Computed values

formula & system & functional & remark & result \\
\hline
slab model of the tetragonal ZrO2 (110) surface (P42/nmc, free-standing, 2 cation layers) & pristine surface, fixed symmetry, indexed using lattice parameters 3.6, 3.6 and 5.2 Å & r²SCAN+rVV10 & this method missed its lab check; keeps its phase only while its symmetry is held & interlayer relaxation between cation layers 1 and 2 relative to the bulk (numbered from the surface, averaged over both faces) 3.5 % \\
a free-standing (110) film of 8 cation layers cut from monoclinic (P21/c) HfO2 & with 1 × (O replaced by NH) on each face per 38 Å² cell & r²SCAN+rVV10 & not checked against measurements & interlayer relaxation between cation layers 1 and 2 relative to the bulk (numbered from the surface, averaged over both faces) -15.0 %; interlayer relaxation between cation layers 2 and 3 relative to the bulk (numbered from the surface, averaged over both faces) 6.5 %; interlayer relaxation between cation layers 3 and 4 relative to the bulk (numbered from the surface, averaged over both faces) -4.6 %; interlayer relaxation between cation layers 4 and 5 relative to the bulk (numbered from the surface, averaged over both faces) 2.6 % \\